Relaxed structures from a DFT study of interstitial H at the Sb core of the 90° Shockley partial in GaSb (F-43m)

They can include metastable forms and reference structures, such as a clean host or a free molecule. Learned potentials proposed many of the starting structures, and made any amorphous part.

The defect in the dipole's cell (Ga288HSb288, charge -1), relaxed in r2SCAN:
577
Lattice="21.2393 -21.3152 0.0118 23.7565 21.3152 -0.032 0 0 17.3492" pbc="T T T"
Sb 22.12 -18.208 0.008
Ga 24.595 -17.309 0.009
Sb 24.489 -14.652 0.008
Ga 19.483 -13.752 0.01
Ga 26.955 -13.716 0.003
Sb 11.881 -11.101 0.015
Sb 19.445 -11.089 0.009
Sb 26.921 -11.075 0.002
Ga 21.955 -10.206 0.008
Sb 29.428 -7.559 0.001
Sb 21.987 -7.547 0.011
Ga 24.495 -6.654 0.01
Ga 31.922 -6.698 0.019
Ga 9.303 -6.624 0.014
Ga 16.984 -6.648 0.002
Sb 31.966 -4.05 0.018
Sb 9.213 -3.959 0.017
Sb 17.106 -3.987 -0.001
Sb 24.614 -3.994 0.013
Ga 4.151 -3.104 0.013
Ga 19.658 -3.11 0.009
Ga 27.128 -3.098 0.01
Sb 20.015 -0.463 0.013
Ga 1.238 0.449 0.027
Ga 22.535 0.449 0.01
Sb 22.854 3.099 0.006
Sb 38.349 3.058 -0.016
Sb 15.513 3.233 0.002
Ga 33.069 3.919 0.037
Ga 25.38 4.003 0.009
Ga 40.844 4.013 -0.021
Ga 17.992 4.052 0.006
Sb 33.093 6.609 0.004
Sb 18.064 6.684 0.005
Sb 25.499 6.661 0.003
Ga 28.023 7.541 0.007
Ga 35.627 7.517 -0.015
Ga 20.548 7.563 -0.001
Sb 13.12 10.19 -0.011
Sb 20.573 10.21 -0.001
Sb 28.062 10.206 -0.002
Ga 15.615 11.023 0.008
Ga 23.06 11.107 -0.009
Ga 30.579 11.093 0.007
Sb 15.596 13.651 0.031
Sb 23.024 13.762 -0.016
Sb 30.555 13.763 -0.009
Ga 25.516 14.656 -0.016
Sb 25.412 17.312 -0.026
Ga 34.472 -3.278 0.142
Sb 3.779 -0.448 0.094
Ga 8.602 0.429 0.077
Ga 14.942 0.674 0.347
Sb 35.007 -0.692 0.565
Ga 12.655 0.663 1.343
Sb 37.645 -0.655 1.88
Sb 13.227 -3.864 2.002
Sb 11.874 3.154 2.025
Sb 30.624 -11.093 2.149
Ga 13.173 -6.553 2.093
Ga 38.008 -3.272 2.147
Ga 15.856 -3.049 2.144
Ga 26.321 0.448 2.149
Ga 42.527 0.471 2.126
Ga 36.93 3.846 2.15
Ga 7.03 4.057 2.121
Ga 14.284 4.147 2.135
Sb 36.883 6.559 2.146
Ga 9.416 7.595 2.098
Sb 21.655 17.286 2.139
Ga 24.123 18.193 2.14
Sb 23.786 20.852 2.149
Sb 18.386 -18.195 2.171
Ga 20.876 -17.294 2.178
Sb 20.753 -14.641 2.175
Sb 28.19 -14.619 2.154
Ga 15.654 -13.801 2.174
Ga 23.246 -13.754 2.173
Sb 15.651 -11.111 2.168
Sb 23.205 -11.098 2.173
Ga 33.119 -10.267 2.167
Ga 10.622 -10.17 2.189
Ga 18.175 -10.21 2.18
Ga 25.694 -10.196 2.175
Sb 33.105 -7.639 2.182
Sb 10.635 -7.471 2.177
Sb 18.214 -7.537 2.188
Sb 25.723 -7.545 2.176
Ga 35.603 -6.859 2.232
Ga 20.744 -6.659 2.183
Ga 28.218 -6.657 2.17
Sb 5.457 -3.97 2.191
Sb 20.871 -3.996 2.191
Sb 28.319 -4.002 2.179
Ga 23.401 -3.094 2.183
Ga 30.822 -3.135 2.196
Ga 7.964 -3.022 2.229
Sb 31.082 -0.475 2.194
Sb 16.407 -0.434 2.245
Sb 23.752 -0.447 2.176
Ga 18.899 0.442 2.207
Ga 5.088 0.457 2.247
Sb 34.276 3.022 2.248
Sb 4.595 3.1 2.167
Sb 19.146 3.097 2.176
Sb 26.64 3.1 2.165
Ga 21.643 3.997 2.175
Ga 29.213 3.953 2.182
Sb 29.296 6.632 2.167
Sb 21.761 6.653 2.168
Sb 14.35 6.757 2.17
Ga 31.84 7.496 2.198
Ga 16.846 7.558 2.175
Ga 24.261 7.558 2.169
Sb 16.855 10.189 2.183
Sb 24.303 10.218 2.163
Sb 31.867 10.193 2.172
Ga 19.329 11.087 2.166
Ga 26.808 11.113 2.163
Sb 19.29 13.734 2.161
Sb 26.787 13.777 2.156
Ga 21.764 14.634 2.153
Ga 29.296 14.68 2.163
Sb 35.586 -4.247 2.3
Sb 7.678 -0.358 2.414
Ga 33.54 0.455 2.411
H 36.055 -0.72 3.926
Sb 12.666 -0.383 3.871
Ga 12.079 -2.978 4.226
Sb 41.266 -0.464 4.241
Ga 38.697 0.431 4.181
Ga 10.671 4.11 4.223
Sb 22.129 -18.203 4.345
Ga 24.605 -17.302 4.349
Sb 16.968 -14.658 4.338
Sb 24.485 -14.652 4.343
Ga 19.479 -13.764 4.341
Ga 26.962 -13.758 4.338
Sb 11.881 -11.118 4.349
Sb 19.448 -11.103 4.341
Sb 26.913 -11.111 4.339
Ga 14.391 -10.166 4.326
Ga 21.957 -10.215 4.342
Ga 29.394 -10.23 4.324
Sb 21.994 -7.556 4.343
Sb 29.393 -7.596 4.34
Sb 14.409 -7.471 4.301
Ga 31.88 -6.769 4.348
Ga 24.498 -6.652 4.344
Sb 39.217 -4.065 4.35
Sb 24.624 -3.998 4.344
Ga 4.116 -3.118 4.346
Sb 3.761 -0.458 4.348
Ga 1.253 0.459 4.323
Sb 15.433 3.098 4.278
Sb 22.867 3.1 4.338
Sb 38.312 3.075 4.306
Sb 8.205 3.228 4.323
Ga 17.921 3.979 4.337
Ga 25.396 3.999 4.335
Ga 40.831 3.996 4.3
Sb 18.035 6.632 4.341
Sb 10.655 6.738 4.251
Sb 25.514 6.665 4.33
Ga 20.523 7.529 4.335
Ga 35.625 7.494 4.329
Ga 13.127 7.605 4.336
Ga 28.038 7.556 4.329
Sb 13.118 10.228 4.34
Sb 20.559 10.181 4.329
Sb 28.087 10.231 4.325
Ga 23.045 11.09 4.331
Ga 30.611 11.138 4.332
Sb 23.011 13.746 4.324
Sb 30.621 13.828 4.323
Ga 18.052 14.602 4.336
Ga 25.501 14.64 4.321
Sb 25.387 17.296 4.312
Ga 20.414 18.197 4.303
Ga 16.956 -6.612 4.354
Ga 9.388 -6.504 4.354
Sb 31.861 -4.146 4.389
Sb 17.044 -3.94 4.365
Sb 9.413 -3.793 4.356
Ga 19.619 -3.09 4.353
Ga 27.131 -3.096 4.355
Sb 27.463 -0.454 4.35
Sb 19.982 -0.444 4.427
Ga 15.15 0.425 4.393
Ga 22.53 0.449 4.366
Sb 30.43 3.04 4.377
Ga 33.033 3.877 4.442
Sb 33.091 6.578 4.393
Ga 15.621 11.033 4.361
Sb 15.604 13.657 4.392
Ga 34.328 -3.374 4.452
Ga 30.005 0.383 4.474
Sb 34.455 -0.738 4.595
Ga 8.792 0.661 4.689
Ga 11.073 0.651 5.694
Ga 42.508 0.454 6.423
Sb 11.818 3.141 6.37
Ga 9.429 7.582 6.44
Sb 18.359 -18.207 6.506
Ga 20.856 -17.309 6.512
Sb 20.742 -14.651 6.514
Sb 28.19 -14.609 6.521
Ga 15.692 -13.759 6.505
Ga 23.238 -13.763 6.514
Sb 15.668 -11.085 6.491
Sb 23.196 -11.106 6.514
Sb 30.633 -11.097 6.487
Ga 10.621 -10.177 6.517
Ga 18.19 -10.205 6.507
Ga 25.686 -10.204 6.505
Ga 33.118 -10.234 6.517
Sb 25.712 -7.553 6.514
Sb 33.109 -7.607 6.527
Sb 10.633 -7.479 6.519
Sb 18.227 -7.541 6.503
Ga 20.752 -6.662 6.508
Ga 28.206 -6.667 6.511
Ga 13.168 -6.559 6.491
Sb 5.431 -4.006 6.504
Sb 20.876 -4.005 6.505
Sb 28.298 -4.023 6.527
Sb 13.215 -3.867 6.481
Ga 7.925 -3.052 6.503
Ga 23.404 -3.103 6.509
Ga 30.754 -3.054 6.532
Ga 37.973 -3.146 6.5
Sb 23.741 -0.455 6.518
Sb 31.414 -0.516 6.513
Sb 37.737 -0.479 6.454
Ga 26.25 0.463 6.502
Sb 4.597 3.115 6.507
Sb 19.122 3.085 6.509
Sb 26.618 3.11 6.511
Ga 37.008 3.948 6.513
Ga 14.303 4.004 6.463
Ga 21.634 3.981 6.502
Ga 29.173 4 6.514
Ga 7.042 4.07 6.519
Sb 21.756 6.643 6.502
Sb 36.939 6.627 6.495
Sb 14.328 6.654 6.483
Sb 29.276 6.664 6.508
Ga 16.816 7.521 6.509
Ga 24.26 7.541 6.499
Ga 31.815 7.531 6.531
Sb 16.844 10.162 6.526
Sb 24.3 10.202 6.496
Sb 31.858 10.215 6.508
Ga 19.325 11.058 6.498
Ga 26.805 11.093 6.494
Sb 19.298 13.703 6.489
Sb 26.776 13.755 6.487
Ga 21.763 14.64 6.49
Ga 29.281 14.649 6.486
Sb 21.659 17.298 6.479
Ga 24.13 18.205 6.482
Sb 23.815 20.868 6.464
Ga 35.602 -6.795 6.569
Sb 35.578 -4.168 6.615
Ga 15.808 -3.01 6.557
Sb 7.339 -0.436 6.61
Ga 18.67 0.445 6.587
Ga 4.861 0.453 6.553
Sb 34.481 3.015 6.604
Sb 16.066 -0.35 6.741
Ga 35.223 0.438 6.855
Sb 11.073 -0.413 8.201
Ga 29.984 0.393 8.515
Sb 14.442 -7.524 8.637
Sb 39.21 -4.103 8.641
Ga 11.711 -3.007 8.551
Sb 41.413 -0.471 8.634
Ga 38.939 0.44 8.581
Ga 10.686 4.089 8.558
Sb 10.647 6.716 8.607
Ga 13.131 7.56 8.647
Sb 25.414 17.311 8.649
Sb 22.121 -18.208 8.682
Ga 24.596 -17.309 8.683
Sb 24.489 -14.652 8.681
Sb 16.972 -14.641 8.679
Ga 19.482 -13.752 8.684
Ga 26.955 -13.717 8.677
Sb 11.875 -11.112 8.689
Sb 19.442 -11.091 8.683
Sb 26.92 -11.076 8.676
Ga 14.399 -10.204 8.664
Ga 21.952 -10.208 8.681
Ga 29.411 -10.204 8.656
Sb 21.98 -7.551 8.685
Sb 29.426 -7.562 8.674
Ga 16.98 -6.652 8.675
Ga 24.486 -6.657 8.682
Ga 31.915 -6.696 8.694
Ga 9.303 -6.624 8.687
Sb 31.941 -4.053 8.686
Sb 9.213 -3.959 8.69
Sb 17.101 -3.99 8.671
Sb 24.596 -4.001 8.689
Ga 4.152 -3.104 8.687
Ga 19.653 -3.114 8.679
Ga 27.1 -3.096 8.678
Sb 20.004 -0.467 8.68
Sb 27.438 -0.453 8.665
Ga 1.244 0.45 8.706
Ga 8.602 0.429 8.75
Ga 22.518 0.45 8.667
Sb 30.42 3.045 8.662
Sb 8.269 3.108 8.657
Sb 22.851 3.098 8.677
Sb 38.347 3.058 8.671
Sb 15.515 3.232 8.675
Ga 33.028 3.865 8.72
Ga 17.994 4.049 8.678
Ga 25.378 4.001 8.677
Ga 40.842 4.016 8.656
Sb 33.084 6.571 8.684
Sb 18.066 6.681 8.678
Sb 25.498 6.661 8.675
Ga 28.02 7.545 8.679
Ga 35.613 7.503 8.658
Ga 20.55 7.56 8.672
Sb 13.123 10.188 8.654
Sb 20.575 10.207 8.671
Sb 28.061 10.208 8.671
Ga 15.61 11.043 8.693
Ga 23.061 11.105 8.664
Ga 30.58 11.091 8.68
Sb 15.587 13.677 8.728
Sb 23.025 13.76 8.658
Sb 30.556 13.762 8.664
Ga 18.056 14.573 8.651
Ga 25.516 14.654 8.657
Ga 20.406 18.177 8.652
Ga 34.441 -3.285 8.828
Sb 3.783 -0.448 8.771
Ga 14.945 0.673 9.018
Sb 34.939 -0.702 9.296
Ga 12.658 0.661 10.015
Sb 37.588 -0.656 10.565
Sb 13.226 -3.864 10.677
Sb 11.876 3.153 10.698
Sb 18.39 -18.195 10.844
Sb 20.753 -14.642 10.848
Sb 28.19 -14.621 10.827
Ga 15.65 -13.803 10.848
Ga 23.246 -13.755 10.847
Sb 15.647 -11.114 10.843
Sb 23.202 -11.101 10.846
Sb 30.626 -11.097 10.82
Ga 33.127 -10.284 10.834
Ga 25.691 -10.201 10.848
Sb 33.113 -7.661 10.839
Sb 25.715 -7.55 10.848
Ga 28.209 -6.665 10.84
Ga 13.172 -6.554 10.767
Sb 28.299 -4.012 10.842
Ga 37.999 -3.264 10.822
Ga 15.856 -3.049 10.819
Sb 31.029 -0.48 10.784
Ga 26.212 0.462 10.818
Ga 42.542 0.472 10.813
Sb 4.596 3.1 10.841
Sb 19.146 3.094 10.849
Sb 26.619 3.104 10.845
Ga 36.921 3.849 10.827
Ga 21.642 3.995 10.849
Ga 29.193 3.968 10.842
Ga 7.031 4.055 10.794
Ga 14.286 4.146 10.809
Sb 29.285 6.641 10.844
Sb 36.876 6.56 10.821
Sb 21.762 6.651 10.842
Sb 14.35 6.756 10.842
Ga 9.417 7.592 10.771
Ga 16.847 7.554 10.847
Ga 24.26 7.557 10.842
Sb 24.304 10.217 10.837
Sb 31.866 10.19 10.845
Ga 19.332 11.083 10.84
Ga 26.808 11.114 10.837
Sb 19.294 13.729 10.834
Sb 26.789 13.777 10.83
Ga 21.768 14.631 10.829
Ga 29.297 14.68 10.835
Sb 21.661 17.283 10.815
Ga 24.128 18.191 10.816
Sb 23.797 20.851 10.831
Ga 20.879 -17.294 10.852
Ga 10.619 -10.17 10.861
Ga 18.172 -10.213 10.854
Sb 10.634 -7.471 10.85
Sb 18.208 -7.54 10.863
Ga 35.589 -6.819 10.935
Ga 20.736 -6.663 10.856
Sb 5.459 -3.97 10.864
Sb 20.855 -4 10.867
Ga 23.381 -3.098 10.855
Ga 30.796 -3.14 10.863
Ga 7.966 -3.022 10.902
Sb 16.408 -0.434 10.921
Sb 23.68 -0.446 10.86
Ga 18.9 0.439 10.882
Ga 5.092 0.457 10.922
Sb 34.271 2.992 10.938
Ga 31.835 7.492 10.866
Sb 16.857 10.185 10.855
Sb 35.559 -4.19 11.015
Sb 7.682 -0.358 11.088
Ga 33.496 0.429 11.213
Sb 12.668 -0.382 12.547
Ga 38.667 0.443 12.828
Ga 12.08 -2.978 12.9
Sb 41.242 -0.466 12.902
Ga 29.869 0.433 12.946
Ga 10.671 4.108 12.897
Sb 10.655 6.736 12.925
Sb 22.131 -18.205 13.019
Ga 24.605 -17.305 13.023
Sb 16.969 -14.656 13.01
Sb 24.482 -14.656 13.017
Ga 19.48 -13.764 13.015
Ga 26.96 -13.766 13.011
Sb 11.878 -11.113 13.023
Sb 19.446 -11.103 13.015
Sb 26.907 -11.121 13.012
Ga 14.39 -10.164 13.001
Ga 21.955 -10.217 13.015
Ga 29.389 -10.25 12.996
Sb 21.988 -7.559 13.017
Sb 29.379 -7.619 13.007
Sb 14.408 -7.47 12.976
Ga 31.879 -6.845 13.008
Ga 24.491 -6.658 13.015
Ga 16.954 -6.612 13.029
Ga 9.388 -6.503 13.028
Sb 31.871 -4.231 13.004
Sb 39.219 -4.072 13.014
Sb 24.606 -4.003 13.015
Sb 17.04 -3.94 13.042
Sb 9.414 -3.792 13.031
Ga 4.119 -3.119 13.021
Ga 19.614 -3.091 13.033
Ga 27.111 -3.106 13.009
Sb 3.768 -0.459 13.024
Sb 27.371 -0.452 13.002
Ga 1.263 0.459 13
Sb 15.433 3.098 12.954
Sb 22.859 3.102 13.019
Sb 30.422 3.056 13.037
Sb 38.318 3.087 12.975
Sb 8.205 3.227 12.998
Ga 17.922 3.974 13.011
Ga 25.385 4.008 13.011
Ga 40.84 3.999 12.971
Sb 18.037 6.627 13.012
Sb 25.51 6.672 13.009
Ga 20.524 7.526 13.009
Ga 35.622 7.501 13.001
Ga 13.128 7.599 13.011
Ga 28.034 7.564 13.005
Sb 13.119 10.221 13.015
Sb 20.562 10.178 13.004
Sb 28.085 10.236 13.002
Ga 15.622 11.025 13.032
Ga 23.047 11.087 13.006
Ga 30.61 11.141 13.003
Sb 23.015 13.744 12.998
Sb 30.621 13.83 12.996
Ga 18.056 14.595 13.008
Ga 25.504 14.638 12.996
Sb 25.391 17.294 12.987
Ga 20.413 18.197 12.974
Sb 19.966 -0.444 13.114
Ga 15.152 0.426 13.07
Ga 22.507 0.452 13.061
Ga 33.047 3.884 13.117
Sb 33.086 6.584 13.066
Sb 15.608 13.65 13.062
Ga 34.287 -3.298 13.18
Ga 8.794 0.661 13.364
Sb 33.789 -0.701 13.674
Ga 11.074 0.65 14.369
Sb 31.167 -0.662 14.966
Sb 11.817 3.141 15.046
Sb 37.688 -0.505 15.055
Ga 42.5 0.452 15.082
Ga 14.302 4.005 15.14
Ga 9.428 7.577 15.115
Sb 21.661 17.298 15.15
Sb 23.81 20.867 15.131
Sb 18.361 -18.208 15.177
Ga 20.858 -17.31 15.186
Sb 20.74 -14.653 15.188
Sb 28.189 -14.612 15.196
Ga 23.236 -13.768 15.188
Ga 15.702 -13.747 15.178
Sb 15.674 -11.076 15.165
Sb 23.191 -11.112 15.188
Sb 30.631 -11.102 15.163
Ga 10.621 -10.173 15.192
Ga 18.195 -10.2 15.182
Ga 25.681 -10.217 15.179
Ga 33.118 -10.249 15.196
Sb 25.699 -7.568 15.186
Sb 33.109 -7.625 15.204
Sb 10.633 -7.476 15.194
Sb 18.23 -7.537 15.179
Ga 35.6 -6.812 15.232
Ga 20.755 -6.66 15.185
Ga 28.194 -6.704 15.18
Ga 13.168 -6.557 15.167
Sb 28.255 -4.061 15.186
Sb 5.432 -4.006 15.18
Sb 20.878 -4.003 15.184
Sb 13.215 -3.866 15.157
Ga 30.747 -3.263 15.158
Ga 37.965 -3.171 15.161
Ga 7.926 -3.052 15.179
Ga 23.406 -3.101 15.188
Ga 15.808 -3.009 15.235
Sb 23.744 -0.453 15.205
Ga 4.864 0.452 15.23
Ga 26.254 0.474 15.192
Sb 4.596 3.114 15.183
Sb 19.12 3.086 15.189
Sb 26.612 3.118 15.187
Ga 21.631 3.984 15.183
Ga 29.166 4.001 15.178
Ga 37.035 3.982 15.181
Ga 7.042 4.068 15.195
Sb 21.755 6.645 15.181
Sb 14.327 6.654 15.161
Sb 29.276 6.666 15.181
Sb 36.949 6.651 15.165
Ga 16.818 7.512 15.179
Ga 24.258 7.544 15.178
Ga 31.813 7.544 15.2
Sb 16.848 10.15 15.193
Sb 24.3 10.204 15.174
Sb 31.857 10.224 15.181
Ga 19.326 11.055 15.171
Ga 26.805 11.095 15.172
Sb 19.302 13.701 15.162
Sb 26.776 13.756 15.164
Ga 21.765 14.64 15.162
Ga 29.282 14.649 15.161
Ga 24.132 18.205 15.154
Sb 35.572 -4.184 15.28
Sb 7.341 -0.436 15.286
Ga 18.666 0.446 15.274
Sb 34.516 3.053 15.279
Sb 16.063 -0.349 15.422
Ga 35.253 0.476 15.523
Sb 11.073 -0.413 16.877
Ga 11.71 -3.007 17.227
Ga 38.911 0.433 17.184
Ga 10.685 4.088 17.234
Ga 14.405 -10.197 17.34
Ga 29.413 -10.203 17.331
Sb 14.445 -7.519 17.313
Sb 39.212 -4.103 17.308
Sb 27.547 -0.456 17.292
Sb 41.395 -0.469 17.288
Ga 30.132 0.446 17.272
Sb 8.268 3.107 17.333
Sb 30.468 3.091 17.318
Sb 10.646 6.715 17.284
Ga 13.129 7.562 17.326
Ga 18.057 14.571 17.321
Ga 20.407 18.18 17.319
Sb 16.973 -14.641 17.353
